Simulation summary

1. orthorhombic hafnium tantalum palladium antimonide Hf3TaPd2Sb6 [Fmm2]: GGA-PBEsol volume 21.1 Å³/atom
2. orthorhombic Mn-Fe-Al compound MnFe3Al6 [Amm2]: r²SCAN (remark: doubtful) volume 12.8 Å³/atom